DFT results

Q: What does mBEEF give for Nb6Co2BiSb (space group Pm) (remark: doubtful: it includes the strain energy of another functional's geometry)?
A: The energy of mixing from Nb3CoBi and Nb3CoSb in the P21/m structure is 2.650 meV/atom.